{"compound": "the reaction Rh(acac)(cod)* → Rh(cyclo[CH2CH2CHCHCH2CHCHCH])(acac)* + H* on Rh(111) precovered with 5.7 CO per nm²", "system": "1.57 nm² cell, acac: acetylacetonate, cod: 1,5-cyclooctadiene", "method": "harmonic transition-state theory on rev-vdW-DF2", "remark": "this method missed its lab check on clean surfaces' barriers; may be too fast, as any rise to the separated fragments isn't counted", "log10 of the forward rate constant in s⁻¹ (200 °C)": 6.8, "log10 of the forward rate constant in s⁻¹ (300 °C)": 7.9, "log10 of the forward rate constant in s⁻¹ (400 °C)": 8.6}